{"compound": "Sc₂PdGe", "space_group": "No. 225", "method": "DFT (r2SCAN)", "absorption of a small sphere in water (400 to 700 nm) [μm²/μm³]": 15, "absorption of a small sphere in water (700 to 1350 nm) [μm²/μm³]": 7.9}
{"compound": "Au₈Sn₂Bi", "space_group": "No. 12", "method": "DFT (r2SCAN)", "absorption of a small sphere in water (400 to 700 nm) [μm²/μm³]": 14, "absorption of a small sphere in water (700 to 1350 nm) [μm²/μm³]": 2.7}
{"compound": "Pd₄Pt₄In", "space_group": "No. 139", "method": "DFT (r2SCAN)", "absorption of a small sphere in water (400 to 700 nm) [μm²/μm³]": 16, "absorption of a small sphere in water (700 to 1350 nm) [μm²/μm³]": 2.9}
{"compound": "L10 NiPt", "space_group": "No. 123", "method": "DFT (r2SCAN)", "absorption of a small sphere in water (400 to 700 nm) [μm²/μm³]": 13, "absorption of a small sphere in water (700 to 1350 nm) [μm²/μm³]": 3.1}
{"compound": "SrSiH", "space_group": "No. 166", "method": "DFT (r2SCAN)", "absorption of a small sphere in water (400 to 700 nm) [μm²/μm³]": 9.4, "absorption of a small sphere in water (700 to 1350 nm) [μm²/μm³]": 3.7}
{"compound": "Pt₂ZnAl₂", "space_group": "No. 164", "method": "DFT (r2SCAN)", "absorption of a small sphere in water (400 to 700 nm) [μm²/μm³]": 20, "absorption of a small sphere in water (700 to 1350 nm) [μm²/μm³]": 6.8}
{"compound": "Y₂Pt₅Zn₅", "space_group": "No. 47", "method": "DFT (r2SCAN)", "absorption of a small sphere in water (400 to 700 nm) [μm²/μm³]": 25, "absorption of a small sphere in water (700 to 1350 nm) [μm²/μm³]": 4.6}
{"compound": "CaPdAuSi2", "space_group": "I-4m2", "method": "DFT (r2SCAN)", "absorption of a small sphere in water (400 to 700 nm) [μm²/μm³]": 25, "absorption of a small sphere in water (700 to 1350 nm) [μm²/μm³]": 6.8}
{"compound": "MgAg₈Sn₂", "space_group": "No. 71", "method": "DFT (r2SCAN)", "absorption of a small sphere in water (400 to 700 nm) [μm²/μm³]": 21, "absorption of a small sphere in water (700 to 1350 nm) [μm²/μm³]": 2.0}
{"compound": "Ca₂Ni₂Ir", "space_group": "No. 15", "method": "DFT (r2SCAN)", "absorption of a small sphere in water (400 to 700 nm) [μm²/μm³]": 18, "absorption of a small sphere in water (700 to 1350 nm) [μm²/μm³]": 5.6}
{"compound": "Ni₄PdAl₅", "space_group": "No. 123", "method": "DFT (r2SCAN)", "absorption of a small sphere in water (400 to 700 nm) [μm²/μm³]": 21, "absorption of a small sphere in water (700 to 1350 nm) [μm²/μm³]": 8.6}
{"compound": "Ba3Au2Sn7", "space_group": "Cmmm", "method": "DFT (r2SCAN)", "absorption of a small sphere in water (400 to 700 nm) [μm²/μm³]": 20, "absorption of a small sphere in water (700 to 1350 nm) [μm²/μm³]": 4.5}
{"compound": "Mg₂Au₅Zn", "space_group": "No. 55", "method": "DFT (r2SCAN)", "absorption of a small sphere in water (400 to 700 nm) [μm²/μm³]": 18, "absorption of a small sphere in water (700 to 1350 nm) [μm²/μm³]": 2.1}
{"compound": "Ca5In2", "space_group": "Ibam", "method": "DFT (r2SCAN)", "absorption of a small sphere in water (400 to 700 nm) [μm²/μm³]": 27, "absorption of a small sphere in water (700 to 1350 nm) [μm²/μm³]": 5.3}
{"compound": "Sr₂NiReO₆", "space_group": "No. 87", "method": "r2SCAN+U", "absorption of a small sphere in water (400 to 700 nm) [μm²/μm³]": 1.2, "absorption of a small sphere in water (700 to 1350 nm) [μm²/μm³]": 0.38}
{"compound": "Ca₂PdGa₃", "space_group": "No. 69", "method": "DFT (r2SCAN)", "absorption of a small sphere in water (400 to 700 nm) [μm²/μm³]": 27, "absorption of a small sphere in water (700 to 1350 nm) [μm²/μm³]": 5.6}
{"compound": "La₂Cu₃AuSn₄", "space_group": "No. 115", "method": "DFT (r2SCAN)", "absorption of a small sphere in water (400 to 700 nm) [μm²/μm³]": 16, "absorption of a small sphere in water (700 to 1350 nm) [μm²/μm³]": 6.5}
{"compound": "MnNi₃", "space_group": "No. 59", "method": "DFT (r2SCAN)", "absorption of a small sphere in water (400 to 700 nm) [μm²/μm³]": 14, "absorption of a small sphere in water (700 to 1350 nm) [μm²/μm³]": 4.5}
{"compound": "HfPt₅As", "space_group": "No. 123", "method": "DFT (r2SCAN)", "absorption of a small sphere in water (400 to 700 nm) [μm²/μm³]": 8.9, "absorption of a small sphere in water (700 to 1350 nm) [μm²/μm³]": 3.9}
{"compound": "Sr₂Pt₄Ge₃Sb", "space_group": "No. 115", "method": "DFT (r2SCAN)", "absorption of a small sphere in water (400 to 700 nm) [μm²/μm³]": 27, "absorption of a small sphere in water (700 to 1350 nm) [μm²/μm³]": 5.2}
{"compound": "VZn", "space_group": "No. 67", "method": "DFT (r2SCAN)", "absorption of a small sphere in water (400 to 700 nm) [μm²/μm³]": 9.1, "absorption of a small sphere in water (700 to 1350 nm) [μm²/μm³]": 4.8}
{"compound": "Ca₃Mg₂Zn", "space_group": "No. 123", "method": "DFT (r2SCAN)", "absorption of a small sphere in water (400 to 700 nm) [μm²/μm³]": 34, "absorption of a small sphere in water (700 to 1350 nm) [μm²/μm³]": 7.3}
{"compound": "NiCu₅Au₆", "space_group": "No. 71", "method": "DFT (r2SCAN)", "absorption of a small sphere in water (400 to 700 nm) [μm²/μm³]": 25, "absorption of a small sphere in water (700 to 1350 nm) [μm²/μm³]": 3.1}
{"compound": "BaPt₅Ga₂", "space_group": "No. 71", "method": "DFT (r2SCAN)", "absorption of a small sphere in water (400 to 700 nm) [μm²/μm³]": 13, "absorption of a small sphere in water (700 to 1350 nm) [μm²/μm³]": 4.4}